crystal  space group  functional  remark  mixing energy relative to CdZn4STe4 and CdMg4STe4 in the Imm2 structure [meV per atom]
monoclinic ordered Cd0.2Mg0.4Zn0.4S0.2Te0.8  Cm  LDA  doubtful: it includes the strain energy of another functional's geometry  10.92